DFT results

monoclinic pentamagnesium digallide(001) in C2/c, monoclinic, 9.1 Å thick film by HSE06 hybrid DFT (remark: doubtful: it includes the strain energy of another functional's geometry) → surface energy σ 0.74 J m⁻²
orthorhombic Sr2Cu3O5 in Immm, orthorhombic by v2-sregTM → density of states N(E) averaged over approximately EF ± 0.4 eV 0.447 states/eV per atom
orthorhombic Nb4Mo3Rh in Pmmm, orthorhombic, point defect Mn(Mo) (14-fold site), 1/12 substitution by r2SCAN meta-GGA → lattice parameter a 3.212 angstrom, b-axis lattice constant 4.535 angstrom, unit cell dimension c 8.981 angstrom, mean distance between the dopant and its 14 nearest neighbours 2.927 angstrom, atomic volume change ΔΩ/Ω0 -0.851 %
tetragonal Sc3Pd2(100) in P4/mbm, tetragonal, 10.9 Å thick film by r2SCAN+rVV10 → density of states N(E) averaged over approximately EF ± 0.2 eV 1.025 states/eV per atom
alpha-tin(II) sulfide, point defect Zn(Sn), 1/16 substitution by DFT (PBEsol) → calculated largest Eg near the Fermi energy 0.667 eV, calculated HOMO-LUMO energy gap ΔEHL 0.667 eV [observed: undoped SnS (orthorhombic, Pnma): band gap 1.1 eV (approximate)]
monoclinic Y8Zn2In(010) in C2/m, monoclinic, 7.7 Å thick film by optPBE-vdW (remark: doubtful: it includes the strain energy of another functional's geometry) → surface energy σ 1.01 J m⁻²
tetragonal MgHf2Pd9 in P4/mmm, tetragonal, point defect V(Pd)[0] (site 4 of 4), 24 atoms per supercell, pure elements as reference by r2SCAN+SOC (remark: doubtful: it includes the strain energy of another functional's geometry) → E_f 1.81 eV
triclinic Cu4Al3GaSe2Te6 in P1, triclinic by MACE-MPA-0 (machine-learned potential) → VRH shear modulus G 20.73 GPa, Hill Young's modulus EH 54.33 GPa, highest Γ-point phonon frequency of the simulation cell 337.4 cm-1, mixing energy relative to Cu2Ga2SeTe3 and Cu2Al2SeTe3 in the Cm structure -1.203 meV/atom, VRH Poisson's ratio 0.310, longitudinal wave velocity of the polycrystalline aggregate 3.831 km/s
CsClF6 in R-3, neutral Li interstitial, 24-atom cell, from the pure elements by DFT (PBEsol) → E_f -3.54 eV
monoclinic Cu2CdSiSSe3 in Cm, monoclinic, point defect Te(S), 1/4 substitution by DFT-LDA (remark: doubtful: it includes the strain energy of another functional's geometry) → substitution energy 1.19 eV
monoclinic Ta2NbW4 in Cm, monoclinic, point defect V(W)[0] (site 3 of 4), supercell of 28 atoms by DFT (PBEsol) → density of states N(E) averaged over approximately EF ± 0.4 eV 0.735 states/eV per atom
YbRhIn5 in P4/mmm, La substituting for Yb, 1 in 4 by r2SCAN meta-GGA → lattice parameter a 4.640 angstrom, unit cell dimension c 7.514 angstrom, mean distance between the dopant and its 12 nearest neighbours 3.299 angstrom, atomic volume change ΔΩ/Ω0 1.657 %
KSnFBr2 in P21/m, sheet, 1 layer by HSE12s → calculated Eg^dir 4.071 eV
trigonal ZrTa2SiC4 in P3m1, trigonal, point defect Y(Zr), 1/4 substitution by optB88-vdW → density of states N(E) averaged over approximately EF ± 0.4 eV 0.423 states/eV per atom
monoclinic tungsten dioxydichloride in Cc, monoclinic, free-standing 2D crystal, thickness of 3 layers by MGGAC → electron affinity 6.03 eV
rhombohedral Pb2Sn2S3Se(10-10) in R-3m, rhombohedral, 4.8 Å thick film by HISS → electron affinity 4.00 eV
orthorhombic Mg5Au6Ga in Immm, orthorhombic by r2SCAN meta-GGA → cell volume per atom 17.3 Å³ per atom
orthorhombic Ag5Au3Al6 in Amm2, orthorhombic by r2SCAN meta-GGA → cell volume per atom 16.4 Å³ per atom
trigonal La3Bi2S(11-20) in P-3m1, trigonal, 8.9 Å thick film by HISS → density of states N(E) averaged over approximately EF ± 0.2 eV 0.309 states/eV per atom
tetragonal MgPtIn4 in I4/mcm, tetragonal, point defect Co(Pt), 1/4 substitution by r2SCAN meta-GGA → density of states N(E) averaged over approximately EF ± 0.4 eV 0.449 states/eV per atom
ScFeIrRh in F-43m, (110) surface, 6.5 Å film by BLYP → net magnetic moment μ 0.96 μB per atom
monoclinic InGa2Te3 in Cm, monoclinic, free-standing 2D crystal, 1 layer thick by HSE06+D3(BJ) (remark: doubtful: it includes the strain energy of another functional's geometry) → formation enthalpy -0.25 eV per atom
trigonal Pt5SSe9 in P3m1, trigonal, point defect V(Se)[0] (site 2 of 9), supercell of 60 atoms by HSE06+D3(BJ) → density of states N(E) averaged over approximately EF ± 0.4 eV 0.156 states/eV per atom
Co6BSn2 in Fm-3m by r2SCAN+rVV10 → net magnetic moment μ 0.41 μB per atom
HfNb3In2 in P1 by MACE-MPA-0 (machine-learned potential) → Debye temperature ΘD from the average sound velocity 250.5 K
silicon arsenide, free-standing 2D crystal by DFT-LDA → electron affinity 3.80 eV
tetragonal Rh4Ni in I4/mmm, tetragonal, point defect V(Ni)[0], supercell of 25 atoms by HSE03 → density of states N(E) averaged over approximately EF ± 0.4 eV 1.034 states/eV per atom
BaMo3Te3, (0001) film, about 11 Å thick, with Ca for the outermost Ba by r2SCAN meta-GGA → calculated band gap 0.00 eV
rhombohedral Sn6B3O9Br2Cl in R3, rhombohedral by HSE06 hybrid DFT → electron effective mass 0.82 m_0
monoclinic In2HfCl2Br4(001) in C2/m, monoclinic, 11.9 Å thick film by r2SCAN meta-GGA → surface energy σ 0.05 J m⁻²
orthorhombic NbIr in Pmma, orthorhombic, point defect Ti(Nb) (site 2 of 2), 1/12 substitution by r2SCAN+SOC → density of states N(E) averaged over approximately EF ± 0.4 eV 0.841 states/eV per atom
Pd4Ni2Ge2Si in Amm2 by PET-OMat-S (machine-learned potential) → lowest q = 0 optical phonon frequency ν_opt (minus sign if imaginary) 87.58 cm-1